First-principles data

When the interface between Au(111) and MoO$_{3}$(100) is calculated with r²SCAN+rVV10 with HSE06 band edges, the E$_{c}$ − E$_{F}$ at the interface is 0.411 eV.

When Fm-3m Pt(110) on Fd-3m MgAl2O4(110) is calculated with r²SCAN+rVV10 with HSE06 band edges (remark: this method failed a lab check: a barrier's change between two metals on one substrate), the E$_{c}$ − E$_{F}$ at the interface is 4.21 eV and the E$_{F}$ − E$_{v}$ at the interface is 3.06 eV.

When the ScSe(100) [Fm$\bar{3}$m]/BaO(100) [Fm$\bar{3}$m] interface is calculated with r²SCAN+rVV10 with HSE06 band edges (remark: this method failed a lab check: a barrier's change between two metals on one substrate), the E$_{c}$ − E$_{F}$ at the interface is -0.0390 eV and the E$_{F}$ − E$_{v}$ at the interface is 3.27 eV.

We ran r²SCAN+rVV10 with HSE06 band edges on the Pd(110) [Fm$\bar{3}$m]/CrN(100) [Fm$\bar{3}$m] interface (remark: this method failed a lab check: a barrier's change between two metals on one substrate) and found that its E$_{c}$ − E$_{F}$ at the interface is 0.439 eV and its E$_{F}$ − E$_{v}$ at the interface is 1.18 eV.